Calculated properties

According to HSE06 on r²SCAN geometries, an O atom (bonded to 2 In and 1 Zn at 1.86 to 2.09 Å) in amorphous InGaZnO4 with a low mass density of 5.24 g cm⁻³ (defect-free, quenched sample 4) (remark: such values missed their lab check; a learned potential made the glass) has a quadrupole coupling C_Q of ¹⁷O of -5.29 MHz.